Crystal & Space group & Theory & Result \\
\hline
silver chromium hafnium selenide AgCrHfSe4 & Imma & DFT-r2SCAN & band centre from the valence band top (filled shells, Se 4p) -3.05 eV \\
cesium sodium aluminum antimonide CsNa2AlSb2 & Ibam & r2SCAN+rVV10 & band centre from the valence band top (filled shells, Sb 5p) -1.44 eV \\
KLi3GeS4 & P-1 & DFT-r2SCAN & band centre from the valence band top (filled shells, S 3p) -1.45 eV \\
rubidium magnesium tin chloride Rb3Mg2SnCl9 & P-3m1 & r2SCAN+rVV10 & band centre from the valence band top (filled shells, Cl 3p) -2.66 eV \\
cesium lead chloride Cs6PbCl8 & R-3 & r2SCAN+rVV10 & band centre from the valence band top (filled shells, Cl 3p) -1.12 eV \\
Rb2SiSe2S & C2/m & r2SCAN+rVV10 & band centre from the valence band top (filled shells, S 3p) -2.83 eV \\
Ag3UI2Br6 & C2/m & r2SCAN+U & band centre from the valence band top (filled shells, I 5p) -1.71 eV; electrons per atom (filled shells, Br 4p) 5.2; band centre from the valence band top (filled shells, Br 4p) -2.71 eV \\
bismuth manganese indium sulfide BiMnIn2S6 & P2_1/m & r2SCAN+rVV10 & band centre from the valence band top (filled shells, In 5s) -6.04 eV; electrons per atom (filled shells, In 5p) 1.6; electrons per atom (filled shells, S 3p) 4.7; band centre from the valence band top (filled shells, S 3p) -2.17 eV \\
cesium potassium thorium bromide CsKThBr6 & P-31c & r2SCAN+rVV10 & band centre from the valence band top (filled shells, Th 5f) -0.56 eV; electrons per atom (filled shells, Br 4p) 5.5; band centre from the valence band top (filled shells, Br 4p) -0.82 eV \\
copper indium tin selenide CuInSnSe4 & Imma & r2SCAN+rVV10 & band centre from the valence band top (filled shells, Sn 5s) -7.80 eV; electrons per atom (filled shells, Sn 5p) 2.0; electrons per atom (filled shells, Se 4p) 4.6; band centre from the valence band top (filled shells, Se 4p) -2.82 eV \\
rubidium lanthanum mercury chloride RbLaHgCl6 & P-31c & r2SCAN+rVV10 & band centre from the valence band top (filled shells, Hg 5d) -4.82 eV; electrons per atom (filled shells, Cl 3p) 5.5; band centre from the valence band top (filled shells, Cl 3p) -1.20 eV \\
sodium silver uranium chloride Na2AgUCl8 & P2/m & r2SCAN+U & band centre from the valence band top (filled shells, Cl 3p) -2.88 eV \\